Within transition-state theory on rev-vdW-DF2 with r2SCAN+rVV10's prefactor, a single Cl adatom on bare GaN(10-10) (remark: the same calculation in r2SCAN+rVV10 missed its lab check on barriers) is found to have a rate per path of hopping in the second easiest direction (25 °C) of 1.9e-10 s⁻¹, a rate per path of hopping in the second easiest direction (100 °C) of 6.2e-06 s⁻¹, a rate per path of hopping in the second easiest direction (250 °C) of 0.86 s⁻¹ and a rate per path of hopping in the second easiest direction (400 °C) of 610 s⁻¹.

a single Cl adatom on clean Si(100)-p(2×2) with buckled dimers was studied in transition-state theory on HSE06//r2SCAN+rVV10 with r2SCAN+rVV10's prefactor (remark: the same calculation in r2SCAN+rVV10 missed its lab check on barriers), where its rate per path of hopping in the second easiest direction (25 °C) equals 2.8e-16 s⁻¹, its rate per path of hopping in the second easiest direction (100 °C) equals 1.3e-10 s⁻¹, its rate per path of hopping in the second easiest direction (250 °C) equals 0.00038 s⁻¹ and its rate per path of hopping in the second easiest direction (400 °C) equals 1.5 s⁻¹.

Within transition-state theory on RPBE with r2SCAN+rVV10's prefactor, Nb_1 on W(100) (remark: the same calculation in r2SCAN+rVV10 missed its lab check on barriers) is found to have a rate per path of hopping in the second easiest direction (25 °C) of 4.7e-23 s⁻¹, a rate per path of hopping in the second easiest direction (100 °C) of 5.1e-16 s⁻¹, a rate per path of hopping in the second easiest direction (250 °C) of 5.3e-08 s⁻¹ and a rate per path of hopping in the second easiest direction (400 °C) of 0.0015 s⁻¹.